Computed values

TaB2 (Cmmm) by DFT-PBEsol → DOS near EF (about ±0.4 eV) 0.315 states/eV per atom, direction-averaged Drude plasma frequency 9.170 eV, direction-averaged ρλ 5.816 10⁻¹⁶ Ω m²